First-principles data

B on N's site next to B on N's site in h-BN [P63/mmc] (at the measured lattice, charge -1, spin 1/2, about Cs symmetry, nucleus: B with 4 B at 1.56 to 1.82 Å, part of the defect and with the most spin, mean of 2 alike) was studied in r²SCAN on HSE06 geometries, where its ¹¹B quadrupolar coupling constant CQ equals -2.69 MHz and its spin density integrated over the atom's Voronoi cell equals 0.194 electrons.